Computed values

formula  symmetry  system  theory  remark  result
bare tungsten(110)  -  reaction [C4H4S]* + Mo(CO)6 → [C4H4S]Mo(CO)5* + CO at a full inhibitor layer of thiophene (bound by thiophene → C4H4S*; 2.7 per nm²), 1.48 nm² cell, gas at 10 Pa  transition-state theory on r2SCAN+rVV10  not checked against measurements; from a constrained structure, not a true saddle; the top may be a constrained point on the way into the layer; with estimated vibrations  Arrhenius activation energy for reaction from the adsorbed state (250 °C) 0.63 eV; log10(ν / s⁻¹) of the reaction out of the adsorbed state at 250 °C 10.4; log10(k/s⁻¹) from the adsorbed state at 250 °C 4.3; log10 of the reaction probability per impingement at T = 250 °C -7.3
amorphous In-Ga-Zn oxide (In:Ga:Zn = 2:1:1)  -  In atom (bonded to 5 O at 2.07 to 2.40 Å), defect-free, quenched sample 4  r2SCAN with semicore states  such values missed their lab check, which had only other elements; a learned potential made the glass; the sign means little, as η is near 1  ¹¹⁵In NQCC (C_Q) 388 MHz
one Ag atom on free-standing single-layer 1H-MoS2 with 2 S vacancies at nearest separation across the two faces, at +4% (tensile) biaxial strain  -  at the transition state for passing through  r2SCAN+rVV10  -  atom-to-midplane distance of the sheet 1.49 Å; Bader charge of Ag -0.12 e; Hirshfeld spin population of Ag, N↑ − N↓ 0.10 μ_B; net magnetic moment (spin) 3 μ_B; nearest-neighbor Ag–Mo distance 2.72 Å; distortion energy of the sheet 2.20 eV
a free-standing (111) film of 5 cation layers cut from polar orthorhombic (Pca21) HfO2  -  polar axis c, with 1 HF taken up on each face per 45 Å² cell  r2SCAN+rVV10  not checked against measurements  ⟨dM–O⟩ for μ_4-O at the negative polar surface 2.18 Å; average Bader charge of O bonded to 4 cations at the negative polar face -1.33 e; mean bond distance to the cations for 2-coordinate OH on the negatively polarised face 2.14 Å; mean atoms-in-molecules (AIM) charge of OH shared by 2 cations on the negatively poled face -0.66 e
a regular Si-Si bond with added S near the interface of nitrided SiO2 on Si(001)  -  1.2 Å into the Si from interface 1  HISS  one site in one model; not checked against measurements  passivation reaction energy (negative if exothermic) exchanging atoms with orthorhombic S8 (Fermi level at mid-gap of Si) -0.49 eV; passivation reaction energy (negative if exothermic) from H2S, releasing H2 (Fermi level at mid-gap of Si) 0.00 eV
gaseous Rh(OAc)  -  name: (acetato)rhodium  CCSD(T)//ωB97X-D3(BJ)  not checked against measurements; a ground state's spin is unsure  EA (adiabatic) 1.00 eV; anion VDE 1.42 eV
B-Ta2O5  C2/c, #15  cerium-on-tantalum substitution, in the growth that favours it most, with chemical potentials relative to the elements of -9.16 eV for Ce and -8.07 eV for Ta  r2SCAN with HSE06 band edges  not checked against measurements  ΔEf(q = +1) with the Fermi energy at the VBM 2.35 eV; ΔEf(q = -1) with the Fermi energy at the VBM 4.15 eV; ΔEf(q = -2) with the Fermi energy at the VBM 8.01 eV; midgap formation energy 1.78 eV
amorphous oxide of Ga and Zn in the atomic ratio 2:1  -  Zn atom (bonded to 4 O at 1.92 to 2.10 Å), defect-free, quenched sample 1  HSE06 on r2SCAN geometries  such values missed their lab check; a learned potential made the glass  ⁶⁷Zn NMR quadrupolar coupling parameter C_Q -26.2 MHz